We ran optB86b-vdW on a bilayer of GaSe-type Ga2SSe (S-Ga-Ga-Se from the bottom) in AbbA BccB stacking (site order: bottom to top, uppercase = anion) (remark: not checked against measurements; sensitive to the choice of valence shells) and found that its interlayer distance between facing atomic planes is 3.164 Å.
We ran optB86b-vdW on an antiparallel bilayer of H-WTe2 in AbA BaB stacking (sites lettered from the bottom, anions in capitals) (remark: not checked against measurements; sensitive to the choice of valence shells) and found that its interlayer distance between facing atomic planes is 3.408 Å.